Computed values

## Fe9Al8In4 (space group P1)
HSE06 results
remark: doubtful: it includes the strain energy of another functional's geometry
enthalpy of formation: -0.03 eV atom⁻¹

## Pt7Ag5 (space group Cm), Fe incorporated on the Pt sublattice (Fe_Pt) (site 5 of 7), 1 in 21
r²SCAN results
remark: doubtful
net spin magnetization integrated over the cell: 5.644 Bohr magnetons